Calculated properties

Compound & Space group & System & Method & Remark & Result \\
\hline
monoclinic Y2O3 & - & P(O) defect (site 5 of 5), sublattice concentration 1/18 & DFT (PBE) & - & cell length a 13.91 Å; unit cell dimension b 3.590 Å; cell parameter along the c axis 8.820 Å; average bond length at the dopant site (6 nearest neighbors) 2.732 Å; ΔV_atom/V_atom 3.226 % \\
NbReGe4 & C2/m & - & MACE-MPA-0 (machine-learned potential) & - & average volume per atom 15.6 Å³/atom \\
TiTaCN & R3m, rhombohedral & O(N) defect, sublattice concentration 1/7 & DFT (PBEsol) & - & cell length a 3.068 Å; cell parameter along the c axis 15.11 Å; average bond length at the dopant site (6 nearest neighbors) 2.271 Å; ΔV_atom/V_atom 0.388 % \\
Bi6TeSe5 & P3m1, trigonal & Se(Bi)^{0} defect (site 1 of 6), 36-atom cell, chemical potentials of the pure elements & PBEsol+D3(BJ) & doubtful: it includes the strain energy of another functional's geometry & formation energy -0.31 eV \\
Ni2GaBi & Pmn21, orthorhombic & - & MACE-MPA-0 (machine-learned potential) & - & average volume per atom 16.2 Å³/atom \\
macedonite (PbTiO3) & - & V(O)^{0} defect (next to 2 Ti), 40-atom simulation cell, +2% equibiaxial strain parallel to (001) & HSE06 hybrid DFT & - & computed maximum bandgap in the neighbourhood of the Fermi energy 1.835 eV; computed energy separation between the highest filled and lowest empty states 0.648 eV \\
SiC & I-4m2 & neutral Li interstitial, under +1% of biaxial strain in the (001) plane, 32-atom cell, Si-rich & AM05 & doubtful: it includes the strain energy of another functional's geometry & formation energy 1.58 eV \\
Ga6TeSe5 & Cm & sheet, 1 layer & HSE06@PBE & - & computed band gap 2.62 eV \\